Calculated properties

Calculations on cubic CdAuMg₂(110) surface (#225) (slab thickness = 9.4 Å) with PBEsol yield a mean nearest-neighbour distance of 2.822 Å, a separation of the film's two opposite outermost atomic planes of 7.904 Å and a minimum interatomic distance of 2.716 Å.

Calculations on hexagonal NbZrN₂(112̄0) surface (#187) (slab thickness = 6.1 Å) with PBE yield a mean nearest-neighbour distance of 2.101 Å, a separation of the film's two opposite outermost atomic planes of 4.590 Å and a minimum interatomic distance of 2.007 Å.